Simulation summary

TiKPBr(11-20) in R3m, no. 160, 3.8-Å-thick slab by PBEsol → largest single-site spin moment (m<sub>max</sub>) 0.706 Bohr magnetons